At the r2SCAN level, La4VOSe6 (space group P6_3mc) shows a mean vibrational wavenumber of the La sublattice of 107 cm-1, a mean vibrational wavenumber of the V sublattice of 179 cm-1, a mean vibrational wavenumber of the O sublattice of 331 cm-1 and a mean vibrational wavenumber of the Se sublattice of 133 cm-1.
At the r2SCAN level, Zn3(AsO4)2 (space group P2_1/c) shows a mean vibrational wavenumber of the Zn sublattice of 177 cm-1, a mean vibrational wavenumber of the As sublattice of 331 cm-1 and a mean vibrational wavenumber of the O sublattice of 466 cm-1.
According to r²SCAN+rVV10, Sr2CaS3 (space group P-3m1) has a mean vibrational wavenumber of the Sr sublattice of 126 cm-1, a mean vibrational wavenumber of the Ca sublattice of 178 cm-1 and a mean vibrational wavenumber of the S sublattice of 209 cm-1.
At the r²SCAN+rVV10 level, TiSe5 (space group Cmcm) shows a mean vibrational wavenumber of the Ti sublattice of 257 cm-1 and a mean vibrational wavenumber of the Se sublattice of 141 cm-1.
According to r2SCAN, AgTaO2F2 (space group P21/m) has a mean vibrational wavenumber of the Ag sublattice of 83 cm-1, a mean vibrational wavenumber of the Ta sublattice of 183 cm-1, a mean vibrational wavenumber of the O sublattice of 441 cm-1 and a mean vibrational wavenumber of the F sublattice of 296 cm-1.
According to r²SCAN+rVV10, BiSe2 (space group C2/m) has a mean vibrational wavenumber of the Bi sublattice of 73 cm-1 and a mean vibrational wavenumber of the Se sublattice of 130 cm-1.
At the r2SCAN level, Na3LiWO5 (space group P-1) shows a mean vibrational wavenumber of the Na sublattice of 224 cm-1, a mean vibrational wavenumber of the Li sublattice of 354 cm-1, a mean vibrational wavenumber of the W sublattice of 185 cm-1 and a mean vibrational wavenumber of the O sublattice of 443 cm-1.
At the r2SCAN level, ZrMn6Ge6 (space group P6/mmm) shows a mean vibrational wavenumber of the Zr sublattice of 158 cm-1, a mean vibrational wavenumber of the Mn sublattice of 235 cm-1 and a mean vibrational wavenumber of the Ge sublattice of 171 cm-1.